DFT results

* beta-silicon nitride, N-site O complexed with Si-site C, charge 0, Cs symmetry, atom: the defect's O, with 2 Si as neighbours: r2SCAN meta-GGA bond angle θ(Si-O-Si) 131 °
* silicon, interstitial O atom complexed with substitutional Te, charge +1, Cs symmetry, atom: the defect's O, with 2 Si as neighbours: r2SCAN meta-GGA bond angle θ(Si-O-Si) 159 °
* quartz (silica) (P3_221), O self-interstitial, charge -2, C1 symmetry, atom: the defect's O, with 2 Si as neighbours: r2SCAN meta-GGA bond angle θ(Si-O-Si) 98 °
* sinoite (disilicon dinitride oxide), O-on-N antisite, charge -1, C1 symmetry, atom: the defect's O, with 2 Si as neighbours: r2SCAN meta-GGA bond angle θ(Si-O-Si) 136 °